Simulation summary

r²SCAN+rVV10 predicts that the band of the torsion of OH bonded to Si (mixed with the rock of CH2 bonded to C and N; the higher in wavenumber of 2 such; one mode per cell) at the reacting site after the step O-H* + SiMe3(NC4H8) → O-SiMe2(NC4H8)* + CH4 on amorphous SiO2 surface model (OH coverage = 4.1 nm⁻²) (1.5 nm² surface cell) (remark: such values missed their lab check in r2SCAN+rVV10; one small patch, and a learned potential made the glass; the product may have lower forms) has a harmonic normal-mode frequency of 1114 cm⁻¹.